Calculations on BaRuN3 (Cmcm) with r2SCAN meta-GGA (remark: metallic, and in good metals electrons carry most of the heat) yield a bulk over shear modulus of 2.54, a longitudinal sound speed of 4.88 km/s, a transverse sound speed of 2.48 km/s, a mean sound speed of 2.78 km/s, a Debye temperature of 328 K and a minimum lattice thermal conductivity of 0.86 W/(m K).
With r2SCAN meta-GGA, we obtain for Mg3Zn4 (P63/m) (remark: metallic, and in good metals electrons carry most of the heat) a bulk over shear modulus of 3.60, a longitudinal sound speed of 4.13 km/s, a transverse sound speed of 1.86 km/s, a mean sound speed of 2.10 km/s, a Debye temperature of 243 K and a minimum lattice thermal conductivity of 0.66 W/(m K).
With r2SCAN meta-GGA, we obtain for Nb14MoIr (P4/mmm) (remark: metallic, and in good metals electrons carry most of the heat) a bulk over shear modulus of 3.56, a longitudinal sound speed of 5.31 km/s, a transverse sound speed of 2.40 km/s, a mean sound speed of 2.71 km/s, a Debye temperature of 310 K and a minimum lattice thermal conductivity of 0.84 W/(m K).
Calculations on MnAlF5 (C2/c) with r²SCAN+U yield a bulk over shear modulus of 1.93, a longitudinal sound speed of 6.28 km/s, a transverse sound speed of 3.48 km/s, a mean sound speed of 3.87 km/s, a Debye temperature of 504 K and a minimum lattice thermal conductivity of 1.4 W/(m K).
With r2SCAN meta-GGA, we obtain for La4Ni3Rh (Pmm2) (remark: metallic, and in good metals electrons carry most of the heat) a bulk over shear modulus of 4.41, a longitudinal sound speed of 3.24 km/s, a transverse sound speed of 1.35 km/s, a mean sound speed of 1.53 km/s, a Debye temperature of 160 K and a minimum lattice thermal conductivity of 0.41 W/(m K).
With r2SCAN meta-GGA, we obtain for Nb2CrFe (Fm-3m) (remark: metallic, and in good metals electrons carry most of the heat) a bulk over shear modulus of 2.41, a longitudinal sound speed of 6.04 km/s, a transverse sound speed of 3.12 km/s, a mean sound speed of 3.50 km/s, a Debye temperature of 427 K and a minimum lattice thermal conductivity of 1.2 W/(m K).
With r2SCAN meta-GGA, we obtain for MnThSe3 (Cmcm) a bulk over shear modulus of 2.11, a longitudinal sound speed of 4.02 km/s, a transverse sound speed of 2.17 km/s, a mean sound speed of 2.42 km/s, a Debye temperature of 249 K and a minimum lattice thermal conductivity of 0.55 W/(m K).
Calculations on Ba4Ag3In (Pmm2) with r2SCAN meta-GGA (remark: metallic, and in good metals electrons carry most of the heat) yield a bulk over shear modulus of 2.33, a longitudinal sound speed of 2.55 km/s, a transverse sound speed of 1.33 km/s, a mean sound speed of 1.49 km/s, a Debye temperature of 133 K and a minimum lattice thermal conductivity of 0.26 W/(m K).
Calculations on ScTi2Zn6 (P6/mmm) with r2SCAN meta-GGA (remark: metallic, and in good metals electrons carry most of the heat) yield a bulk over shear modulus of 1.44, a longitudinal sound speed of 5.57 km/s, a transverse sound speed of 3.35 km/s, a mean sound speed of 3.70 km/s, a Debye temperature of 441 K and a minimum lattice thermal conductivity of 1.1 W/(m K).
With r2SCAN meta-GGA, we obtain for strontium lutetium oxide (SrLu2O4) (Fd-3m) a bulk over shear modulus of 2.98, a longitudinal sound speed of 4.91 km/s, a transverse sound speed of 2.36 km/s, a mean sound speed of 2.66 km/s, a Debye temperature of 315 K and a minimum lattice thermal conductivity of 0.85 W/(m K).
Calculations on C8H18N2O4 (P-1) with r²SCAN+rVV10 yield a bulk over shear modulus of 2.06, a longitudinal sound speed of 4.50 km/s, a transverse sound speed of 2.44 km/s, a mean sound speed of 2.73 km/s, a Debye temperature of 412 K and a minimum lattice thermal conductivity of 1.3 W/(m K).
Calculations on TaNbCTe2 (P3m1) with r²SCAN+rVV10 (remark: metallic, and in good metals electrons carry most of the heat) yield a bulk over shear modulus of 1.34, a longitudinal sound speed of 3.72 km/s, a transverse sound speed of 2.28 km/s, a mean sound speed of 2.51 km/s, a Debye temperature of 277 K and a minimum lattice thermal conductivity of 0.63 W/(m K).
With r2SCAN meta-GGA, we obtain for V5MoRu4 (P4/mmm) (remark: metallic, and in good metals electrons carry most of the heat) a bulk over shear modulus of 2.43, a longitudinal sound speed of 6.49 km/s, a transverse sound speed of 3.34 km/s, a mean sound speed of 3.75 km/s, a Debye temperature of 467 K and a minimum lattice thermal conductivity of 1.3 W/(m K).
Calculations on Y2Fe9Al8 (R-3m) with r2SCAN meta-GGA (remark: metallic, and in good metals electrons carry most of the heat) yield a bulk over shear modulus of 1.39, a longitudinal sound speed of 6.65 km/s, a transverse sound speed of 4.03 km/s, a mean sound speed of 4.45 km/s, a Debye temperature of 542 K and a minimum lattice thermal conductivity of 1.4 W/(m K).
Calculations on Cu4Au4In (I4/m) with r2SCAN meta-GGA (remark: metallic, and in good metals electrons carry most of the heat) yield a bulk over shear modulus of 5.38, a longitudinal sound speed of 3.40 km/s, a transverse sound speed of 1.31 km/s, a mean sound speed of 1.49 km/s, a Debye temperature of 177 K and a minimum lattice thermal conductivity of 0.54 W/(m K).
With r2SCAN meta-GGA, we obtain for Ru2PtGa3 (Cmmm) (remark: metallic, and in good metals electrons carry most of the heat) a bulk over shear modulus of 2.33, a longitudinal sound speed of 5.31 km/s, a transverse sound speed of 2.78 km/s, a mean sound speed of 3.11 km/s, a Debye temperature of 386 K and a minimum lattice thermal conductivity of 1.1 W/(m K).
Calculations on Ca2In7Sn2 (C2/m) with r2SCAN meta-GGA (remark: metallic, and in good metals electrons carry most of the heat) yield a bulk over shear modulus of 3.72, a longitudinal sound speed of 3.02 km/s, a transverse sound speed of 1.34 km/s, a mean sound speed of 1.51 km/s, a Debye temperature of 150 K and a minimum lattice thermal conductivity of 0.35 W/(m K).
With r2SCAN meta-GGA, we obtain for Mg2CuIn8 (P4/mmm) (remark: metallic, and in good metals electrons carry most of the heat) a bulk over shear modulus of 6.16, a longitudinal sound speed of 2.99 km/s, a transverse sound speed of 1.09 km/s, a mean sound speed of 1.24 km/s, a Debye temperature of 129 K and a minimum lattice thermal conductivity of 0.35 W/(m K).
Calculations on M'-type erbium tantalate with r2SCAN meta-GGA yield a bulk over shear modulus of 2.07, a longitudinal sound speed of 5.30 km/s, a transverse sound speed of 2.87 km/s, a mean sound speed of 3.20 km/s, a Debye temperature of 417 K and a minimum lattice thermal conductivity of 1.2 W/(m K).
Calculations on Mg2Zn (P-62m) with r2SCAN meta-GGA (remark: metallic, and in good metals electrons carry most of the heat) yield a bulk over shear modulus of 1.56, a longitudinal sound speed of 5.33 km/s, a transverse sound speed of 3.13 km/s, a mean sound speed of 3.47 km/s, a Debye temperature of 387 K and a minimum lattice thermal conductivity of 0.90 W/(m K).
In experiments on BP (F-43m), the Debye temperature is 980 K (sphalerite, approximate). Calculations on zincblende boron phosphide (F-43m) with r2SCAN meta-GGA yield a bulk over shear modulus of 0.97, a longitudinal sound speed of 11.6 km/s, a transverse sound speed of 7.65 km/s, a mean sound speed of 8.37 km/s, a Debye temperature of 1099 K and a minimum lattice thermal conductivity of 2.9 W/(m K).
As measured, CaSnO3 (orthorhombic, Pnma) has a longitudinal speed of sound of 6.97 km/s (polycrystal). As measured, CaSnO3 (perovskite structure, Pnma) has a transverse speed of sound of 3.87 km/s (polycrystal). Calculations on post-perovskite calcium stannate with r2SCAN meta-GGA yield a bulk over shear modulus of 1.91, a longitudinal sound speed of 6.71 km/s, a transverse sound speed of 3.73 km/s, a mean sound speed of 4.15 km/s, a Debye temperature of 537 K and a minimum lattice thermal conductivity of 1.5 W/(m K).
Calculations on BaNi2Bi2 (C2/m) with r2SCAN meta-GGA (remark: metallic, and in good metals electrons carry most of the heat) yield a bulk over shear modulus of 2.31, a longitudinal sound speed of 3.11 km/s, a transverse sound speed of 1.63 km/s, a mean sound speed of 1.82 km/s, a Debye temperature of 186 K and a minimum lattice thermal conductivity of 0.42 W/(m K).
With r²SCAN+rVV10, we obtain for Pt3Bi4Te2 (P31m) (remark: metallic, and in good metals electrons carry most of the heat) a bulk over shear modulus of 2.61, a longitudinal sound speed of 2.60 km/s, a transverse sound speed of 1.31 km/s, a mean sound speed of 1.47 km/s, a Debye temperature of 147 K and a minimum lattice thermal conductivity of 0.33 W/(m K).
With r2SCAN meta-GGA, we obtain for La2YIn3 (P4/mmm) (remark: metallic, and in good metals electrons carry most of the heat) a bulk over shear modulus of 2.25, a longitudinal sound speed of 3.59 km/s, a transverse sound speed of 1.90 km/s, a mean sound speed of 2.12 km/s, a Debye temperature of 204 K and a minimum lattice thermal conductivity of 0.43 W/(m K).
Calculations on Sc4GaN3 (P63/mmc) with r2SCAN meta-GGA (remark: metallic, and in good metals electrons carry most of the heat) yield a bulk over shear modulus of 1.34, a longitudinal sound speed of 8.20 km/s, a transverse sound speed of 5.02 km/s, a mean sound speed of 5.54 km/s, a Debye temperature of 692 K and a minimum lattice thermal conductivity of 1.8 W/(m K).
Calculations on TiMn4Co10Ga5 (R-3m) with r2SCAN meta-GGA (remark: metallic, and in good metals electrons carry most of the heat) yield a bulk over shear modulus of 1.93, a longitudinal sound speed of 6.04 km/s, a transverse sound speed of 3.34 km/s, a mean sound speed of 3.73 km/s, a Debye temperature of 489 K and a minimum lattice thermal conductivity of 1.4 W/(m K).
With r2SCAN meta-GGA, we obtain for LaGa4Al (Cmcm) (remark: metallic, and in good metals electrons carry most of the heat) a bulk over shear modulus of 2.59, a longitudinal sound speed of 4.09 km/s, a transverse sound speed of 2.06 km/s, a mean sound speed of 2.31 km/s, a Debye temperature of 253 K and a minimum lattice thermal conductivity of 0.62 W/(m K).
With r2SCAN meta-GGA, we obtain for Rh2Zn3 (P4/m) (remark: metallic, and in good metals electrons carry most of the heat) a bulk over shear modulus of 2.47, a longitudinal sound speed of 5.11 km/s, a transverse sound speed of 2.62 km/s, a mean sound speed of 2.93 km/s, a Debye temperature of 367 K and a minimum lattice thermal conductivity of 1.0 W/(m K).
With r2SCAN meta-GGA, we obtain for Sc4Hf (Cmmm) (remark: metallic, and in good metals electrons carry most of the heat) a bulk over shear modulus of 1.70, a longitudinal sound speed of 4.76 km/s, a transverse sound speed of 2.73 km/s, a mean sound speed of 3.04 km/s, a Debye temperature of 313 K and a minimum lattice thermal conductivity of 0.68 W/(m K).
With r2SCAN meta-GGA, we obtain for Ba8AgAu5 (I-4) (remark: metallic, and in good metals electrons carry most of the heat) a bulk over shear modulus of 3.87, a longitudinal sound speed of 2.12 km/s, a transverse sound speed of 0.93 km/s, a mean sound speed of 1.05 km/s, a Debye temperature of 94 K and a minimum lattice thermal conductivity of 0.20 W/(m K).
Calculations on NaGdFeH6 (F-43m) with r2SCAN meta-GGA yield a bulk over shear modulus of 1.44, a longitudinal sound speed of 5.28 km/s, a transverse sound speed of 3.17 km/s, a mean sound speed of 3.51 km/s, a Debye temperature of 504 K and a minimum lattice thermal conductivity of 1.5 W/(m K).